* GaAs (110) surface, otherwise clean, reaction AsH3(g) + Cl* → AsH2* + HCl(g) (exchange with a surface group; the molecule's H atom bonds to the surface group's Cl atom, and the rest of the molecule stays on the surface) at a surface Ga atom, a neighbouring As bears H, 1.35 nm² cell: ωB97M-V//r2SCAN+rVV10 (remark: not checked against measurements) adsorption energy before reaction (negative if bound) -0.90 eV, reaction energy (from the separated reactants to the separated products) 0.91 eV, reaction energy (from the separated reactants to the adsorbed products, before desorption) 0.59 eV, desorption energy of the gaseous product 0.32 eV
* Si(111) surface with each topmost Si atom capped by a single OH, etch step (*Si)3Si(OH) + HCl(g) → (*Si)2SiCl(OH) + *SiH (HCl breaking the Si-Si back bond), 1.15 nm² cell: HSE06-D3(BJ)//r2SCAN+rVV10 with a ωB97M-V cluster correction (remark: not checked against measurements; a proton is already shared or passed in the adsorbed state) adsorption energy before reaction (negative if bound) -0.38 eV
* α-cristobalite SiO2(101) with 4.9 single silanols per nm², reaction O-VO(OiPr)2* + H2O → O-V(OH)2(OiPr)2* (addition across a double bond; following O-H* + VO(OiPr)3 → O-VO(OiPr)2* + iPrOH; the grafted V is bonded to one O of the surface), 1.63 nm² cell: HSE06-D3(BJ)//r2SCAN+rVV10 (remark: not checked against measurements) adsorption energy before reaction (negative if bound) -0.72 eV, reaction energy (from the separated reactants to the product) 0.42 eV, reaction energy (from the separated reactants to the product, at the best site found) 0.30 eV
* amorphous ZrF$_{4}$ (a-ZrF$_{4}$), ligand transfer F* + SiHCl(CH3)2 → Cl* + SiHF(CH3)2, which hands Cl to a top Zr atom (originally bonded to 6 F), 1.39 nm² cell: ωB97M-V//r2SCAN+rVV10 (remark: not checked against measurements; one site of one small amorphous model) adsorption energy before reaction (negative if bound) -0.75 eV, reaction energy (from the separated reactants to the separated products) -0.10 eV, reaction energy (from the separated reactants to the adsorbed products, before desorption) -0.88 eV, desorption energy of the gaseous product 0.78 eV
* otherwise H-covered diamond(110), reaction C2H2(g) → C2H2* (addition to dangling bonds; one C atom bonds to the bare site) at a bare C atom, a neighbouring C bears H, 1.07 nm² cell: RPBE//r2SCAN+rVV10 (remark: not checked against measurements) adsorption energy before reaction (negative if bound) 0.03 eV, reaction energy (from the separated reactants to the product) 0.34 eV
* bare hexagonal La2O3(0001), etch step CH3F(g) → CH3 (on 1 O) + F (on 3 La), with the surface's La-O formed (CH3F breaking its C-F bond), 1.20 nm² cell: rev-vdW-DF2//r2SCAN+rVV10 (remark: not checked against measurements) adsorption energy before reaction (negative if bound) -0.36 eV, reaction energy (from the separated reactants to the product) -1.42 eV
* H/Si(001)-(2×1) surface, reaction GeH3(g) + H* → GeH4(g) (abstraction by a radical) at a surface Ge atom next to Si, 2.36 nm² cell: HSE06-D3(BJ)//r2SCAN+rVV10 with a CCSD(T) cluster correction (remark: not checked against measurements) adsorption energy before reaction (negative if bound) -0.29 eV, reaction energy (from the separated reactants to the separated products) -0.55 eV, reaction energy (from the separated reactants to the adsorbed products, before desorption) -0.75 eV, desorption energy of the gaseous product 0.20 eV
* Ge(111) with a single hydrogen atom chemisorbed on each first-layer germanium atom, etch step (*Ge)GeH3 + HCl(g) → *GeH + GeH3Cl(g) (HCl breaking the last Ge-Ge back bond), 1.25 nm² cell: rev-vdW-DF2//r2SCAN+rVV10 (remark: not checked against measurements) adsorption energy before reaction (negative if bound) -0.12 eV, reaction energy (from the separated reactants to the separated products) -0.02 eV, reaction energy (from the separated reactants to the adsorbed products, before desorption) -0.23 eV, desorption energy of the gaseous product 0.21 eV
* NH$_{2}$/NH-terminated β-Si$_{3}$N$_{4}$(0001) (6.0 NH$_{2}$/nm², 6.0 NH/nm²), etch step (*N)SnF3 + HF(g) → *NH + SnF4(g) (HF breaking the last Sn-N back bond; once the site has reacted with 2 HF; Sn in place of the reacting Si atom; the site also has a dative bond to *NH; the site also has a dative bond to *NH2), 1.50 nm² cell: HSE06-D3(BJ)//r2SCAN+rVV10 (remark: not checked against measurements) adsorption energy before reaction (negative if bound) -0.86 eV
* clean GaN(10-10), reaction GeH4(g) → GeH3* + H* (dissociative adsorption; GeH3 goes to the N atom and H to the Ga atom) at two top atoms that face each other across a trough (bare Ga and bare N), 1.32 nm² cell: r2SCAN+rVV10 (remark: not checked against measurements) adsorption energy before reaction (negative if bound) -0.50 eV, reaction energy (from the separated reactants to the product) -1.36 eV, reaction energy (from the separated reactants to the product, at the best site found) -1.79 eV
* bare Pt(111), reaction Ni(CO)4 → Ni(CO)3* + CO* (dissociative adsorption), 1.07 nm² cell: RPBE//r2SCAN+rVV10 (remark: not checked against measurements; its electronic state is in doubt) adsorption energy before reaction (negative if bound) -1.19 eV, reaction energy (from the separated reactants to the product) -1.52 eV, reaction energy (from the separated reactants to the product, at the best site found) -1.59 eV
* MgO(100) at zero adsorbate coverage, ligand transfer O* + MoF6 → O-MoF5* + F*, which hands F to a top Mg atom (originally bonded to 5 O), 1.41 nm² cell: rev-vdW-DF2//r2SCAN+rVV10 (remark: not checked against measurements) adsorption energy before reaction (negative if bound) -1.87 eV
* clean AlN (10$\bar{1}$0), reaction GeH4(g) → GeH3* + H* (dissociative adsorption; GeH3 goes to the N atom and H to the Al atom) at two bonded surface atoms (bare Al and bare N), 1.23 nm² cell: rev-vdW-DF2//r2SCAN+rVV10 (remark: not checked against measurements) adsorption energy before reaction (negative if bound) -0.49 eV, reaction energy (from the separated reactants to the product) -1.88 eV, reaction energy (from the separated reactants to the product, at the best site found) -2.16 eV
* Cl-passivated Ge(001)-(2×1), reaction GeH2(g) + Cl* → GeH2Cl* (insertion in a surface bond) at a surface Sn atom next to Ge, 2.56 nm² cell: RPBE//r2SCAN+rVV10 (remark: not checked against measurements) adsorption energy before reaction (negative if bound) -0.60 eV, reaction energy (from the separated reactants to the product) -1.70 eV
* InN (11$\bar{2}$0) surface, otherwise clean, reaction NH3(g) + CH3* → NH2* + CH4(g) (exchange with a surface group; the molecule's H atom bonds to the surface group's C atom, and the rest of the molecule stays on the surface) at a surface In atom, a neighbouring N bears H, 1.40 nm² cell: rev-vdW-DF2//r2SCAN+rVV10 (remark: not checked against measurements) adsorption energy before reaction (negative if bound) -1.40 eV, reaction energy (from the separated reactants to the separated products) -0.17 eV, reaction energy (from the separated reactants to the adsorbed products, before desorption) -0.30 eV, desorption energy of the gaseous product 0.13 eV
* bare bixbyite Y2O3(111), etch step *Y + *OH + HCl(g) → *Y-Cl + H2O(g) (HCl turning OH into H2O; once the site has reacted with 1 HCl), 1.94 nm² cell: rev-vdW-DF2//r2SCAN+rVV10 (remark: not checked against measurements) adsorption energy before reaction (negative if bound) -0.32 eV, reaction energy (from the separated reactants to the separated products) -0.34 eV, reaction energy (from the separated reactants to the adsorbed products, before desorption) -0.88 eV, desorption energy of the gaseous product 0.54 eV
* sixfold-coordinated site on ScF$_{3}$(100), ligand transfer F* + SiCl2(CH3)2 → Cl* + SiFCl(CH3)2, which hands Cl to a top Sc atom (originally bonded to 6 F), 1.62 nm² cell: RPBE//r2SCAN+rVV10 (remark: not checked against measurements) adsorption energy before reaction (negative if bound) 0.06 eV
* clean a-InGaZnO$_{4}$ slab, reaction TiCl4 → TiCl3* + Cl* (dissociative adsorption), 1.16 nm² cell: rev-vdW-DF2//r2SCAN+rVV10 (remark: not checked against measurements; one patch of a glass that a learned potential made) adsorption energy before reaction (negative if bound) -2.65 eV, reaction energy (from the separated reactants to the product) -2.64 eV, reaction energy (from the separated reactants to the product, at the best site found) -2.76 eV
* GeO$_{2}$(110) (rutile, P4_2/mnm, clean surface), etch step PF3(g) → F (on 1 Ge) + PF2 (on 1 O) (PF3 breaking its P-F bond), 1.07 nm² cell: HSE06-D3(BJ)//r2SCAN+rVV10 (remark: not checked against measurements; sensitive to the slab's thickness) adsorption energy before reaction (negative if bound) -0.76 eV, reaction energy (from the separated reactants to the product) -1.43 eV
* hydroxylated α-Al2O3(0001), with 15.3 bridging OH per nm², reaction O-H* + Al(OMe)3 → O-Al(OMe)2* + MeOH (first ligand exchange), 1.37 nm² cell: rev-vdW-DF2//r2SCAN+rVV10 (remark: not checked against measurements) adsorption energy before reaction (negative if bound) -2.49 eV, reaction energy (from the separated reactants to the separated products) -1.37 eV, reaction energy (from the separated reactants to the separated products, at the best site found) -1.85 eV, reaction energy (from the separated reactants to the adsorbed products, before desorption) -2.43 eV, desorption energy of the gaseous product 1.06 eV
* NiCl2(10-14), ligand transfer Cl* + Zn(CH3)2 → CH3* + ZnCl(CH3), which hands CH3 to a top Ni atom (originally bonded to 5 Cl), 1.44 nm² cell: r2SCAN+rVV10 (remark: not checked against measurements) adsorption energy before reaction (negative if bound) -0.71 eV, reaction energy (from the separated reactants to the separated products, in the surface's lowest form found) 0.80 eV
* bare (010) face of alpha-phase MoO$_{3}$, ligand transfer O* + TaF5 → O-TaF4* + F*, which hands F to a top Mo atom (originally bonded to 6 O), 1.29 nm² cell: rev-vdW-DF2//r2SCAN+rVV10 (remark: not checked against measurements; the slab may be too thin) adsorption energy before reaction (negative if bound) -0.55 eV, reaction energy (from the separated reactants to the product, at the best site found) -0.03 eV
* bare RuO2(110), etch step NF3(g) → F (on 1 Ru) + NF2 (on 1 Ru) (NF3 breaking its N-F bond), 1.18 nm² cell: RPBE//r2SCAN+rVV10 (remark: not checked against measurements; its electronic state is in doubt; r2SCAN+rVV10's magnetism here may be an artefact) adsorption energy before reaction (negative if bound) 0.11 eV, reaction energy (from the separated reactants to the product) -1.60 eV
* 4H-SiC(0001), with one H on each top Si atom, etch step (*C)3Si(OH) + H2O(g) → (*C)2Si(OH)2 + *CH (H2O breaking the Si-C back bond), 0.98 nm² cell: rev-vdW-DF2//r2SCAN+rVV10 (remark: not checked against measurements; on the hexagonally stacked one of this polytype's two terraces) adsorption energy before reaction (negative if bound) -0.36 eV, reaction energy (from the separated reactants to the product) 1.42 eV